Computed values

## AgPdY [Pnma, no. 62]
r2SCAN meta-GGA results
density: 8.16 g/cm³
energy above competing phases: -6 meV/atom
cohesive energy: 4.34 eV/atom
states at Fermi level: 0.48 per eV per atom